Computed values

1. monoclinic HfO2, N(i)–N(i) complex, charge +1, spin 1/2, about C1 symmetry, nucleus: Hf with 7 O at 2.08 to 2.30 Å and 1 N at 2.39 Å, 3.27 Å from the atom with the most spin: DD-PBE0 on HSE06 geometries (remark: this charge is never the stable one) Voronoi spin population of the atom 0.018 electrons
2. diamond cubic Si (space group Fd-3m), In on Si's site next to Sn on Si's site, charge 0, spin 1/2, about C3v symmetry, nucleus: Si with 3 Si at 2.33 to 2.35 Å and 1 In at 2.51 Å, 4.14 Å from the atom with the most spin, mean of 3 alike: PBEsol on HSE06 geometries Voronoi spin population of the atom 0.025 electrons